First-principles data

gas-phase reaction TeH(vinyl) → Te + C2H4
functional: PBE0-D3(BJ)
magnitude of the transition state's imaginary frequency: 705 cm-1
Te-H distance in the transition state (breaking bond): 1.785 Å
Te-C distance in the transition state (breaking bond): 2.200 Å
C-H distance in the transition state (forming bond): 1.365 Å

gas-phase reaction Ni(EtCp)2 → NiH(EtCp) + cyclo[C(CHCH3)CHCHCHCH]
functional: ωB97M-V
remark: a bond opens before this saddle, over an unknown barrier
magnitude of the transition state's imaginary frequency: 318 cm-1
C-H distance in the transition state (breaking bond): 1.941 Å
Ni-C distance in the transition state (breaking bond): 2.229 Å
Ni-H distance in the transition state (forming bond): 1.527 Å

gas-phase reaction Ti(OEt)4 → TiH(OEt)3 + MeCHO
functional: PBE0-D3(BJ)
magnitude of the transition state's imaginary frequency: 117 cm-1
C-H distance in the transition state (breaking bond): 2.121 Å
Ti-O distance in the transition state (breaking bond): 2.519 Å
Ti-H distance in the transition state (forming bond): 1.743 Å

gas-phase reaction MoCpEt(CO)3 + H2 → MoCpH(CO)3 + C2H6
functional: PBE0-D3(BJ)
magnitude of the transition state's imaginary frequency: 264 cm-1
H-H distance in the transition state (breaking bond): 0.893 Å
Mo-C distance in the transition state (breaking bond): 2.322 Å
C-H distance in the transition state (forming bond): 1.680 Å
Mo-H distance in the transition state (forming bond): 1.830 Å

gas-phase reaction SiMe(NMe2)3 → SiHMe(NMe2)2 + MeN=CH2
functional: PBE0-D3(BJ)
magnitude of the transition state's imaginary frequency: 587 cm-1
C-H distance in the transition state (breaking bond): 1.416 Å
Si-N distance in the transition state (breaking bond): 2.239 Å
Si-H distance in the transition state (forming bond): 1.666 Å

the gas-phase reaction SiH3Cl + H2O → SiH3(OH) + HCl
functional: PBE0-D3(BJ)
magnitude of the transition state's imaginary frequency: 150 cm-1
O-H distance in the transition state (breaking bond): 1.010 Å
Si-Cl distance in the transition state (breaking bond): 2.456 Å
Cl-H distance in the transition state (forming bond): 1.915 Å
Si-O distance in the transition state (forming bond): 1.854 Å

the gas-phase reaction SiEt4 + H2O → SiEt3(OH) + C2H6
functional: PBE0-D3(BJ)
magnitude of the transition state's imaginary frequency: 891 cm-1
O-H distance in the transition state (breaking bond): 1.089 Å
Si-C distance in the transition state (breaking bond): 2.282 Å
C-H distance in the transition state (forming bond): 1.514 Å
Si-O distance in the transition state (forming bond): 1.965 Å

the gas-phase reaction ZnCl(NHtBu) → ZnCl(NH2) + Me2C=CH2
functional: PBE0-D3(BJ)
magnitude of the transition state's imaginary frequency: 1124 cm-1
C-H distance in the transition state (breaking bond): 1.705 Å
N-C distance in the transition state (breaking bond): 1.601 Å
N-H distance in the transition state (forming bond): 1.136 Å

gas-phase reaction GaH2(OEt) → GaH2(OH) + C2H4
functional: PBE0-D3(BJ)
magnitude of the transition state's imaginary frequency: 1783 cm-1
C-H distance in the transition state (breaking bond): 1.458 Å
O-C distance in the transition state (breaking bond): 1.803 Å
O-H distance in the transition state (forming bond): 1.204 Å

the gas-phase reaction SnCl2 + HF → SnFCl + HCl
functional: PBE0-D3(BJ)
magnitude of the transition state's imaginary frequency: 193 cm-1
F-H distance in the transition state (breaking bond): 1.426 Å
Sn-Cl distance in the transition state (breaking bond): 2.814 Å
Cl-H distance in the transition state (forming bond): 1.382 Å
Sn-F distance in the transition state (forming bond): 2.059 Å

gas-phase reaction Al(CH3O)(CH3)2 → AlH(CH3)2 + HCHO
functional: PBE0-D3(BJ)
magnitude of the transition state's imaginary frequency: 325 cm-1
C-H distance in the transition state (breaking bond): 2.317 Å
Al-O distance in the transition state (breaking bond): 2.045 Å
Al-H distance in the transition state (forming bond): 1.645 Å

gas-phase reaction Ga(OEt)3 → GaH(OEt)2 + MeCHO
functional: PBE0-D3(BJ)
magnitude of the transition state's imaginary frequency: 556 cm-1
C-H distance in the transition state (breaking bond): 1.703 Å
Ga-O distance in the transition state (breaking bond): 2.016 Å
Ga-H distance in the transition state (forming bond): 1.658 Å

gas-phase reaction Ge(acac)2 + H2O → Ge(OH)(acac) + Hacac, acac: acetylacetonato
functional: ωB97M-V
magnitude of the transition state's imaginary frequency: 196 cm-1
O-H distance in the transition state (breaking bond): 1.389 Å
Ge-O distance in the transition state (breaking bond): 3.580 Å
O-H distance in the transition state (forming bond): 1.077 Å
Ge-O distance in the transition state (forming bond): 1.927 Å

gas-phase reaction SiH2(NEt2)2 → Si(NEt2)2 + H2
functional: PBE0-D3(BJ)
magnitude of the transition state's imaginary frequency: 1236 cm-1
shortest Si-H distance in the transition state (breaking bond): 1.520 Å
longest Si-H distance in the transition state (breaking bond): 1.744 Å
H-H distance in the transition state (forming bond): 1.132 Å

the gas-phase reaction TiCp2(OtBu)2 → TiCp2(OH)(OtBu) + Me2C=CH2
functional: PBE0-D3(BJ)
magnitude of the transition state's imaginary frequency: 1247 cm-1
C-H distance in the transition state (breaking bond): 1.226 Å
O-C distance in the transition state (breaking bond): 2.228 Å
O-H distance in the transition state (forming bond): 1.466 Å

gas-phase reaction Zn(N(CH3)2)(C2H5) → ZnH(N(CH3)2) + C2H4
functional: PBE0-D3(BJ)
magnitude of the transition state's imaginary frequency: 794 cm-1
C-H distance in the transition state (breaking bond): 1.665 Å
Zn-C distance in the transition state (breaking bond): 2.07 Å
Zn-H distance in the transition state (forming bond): 1.654 Å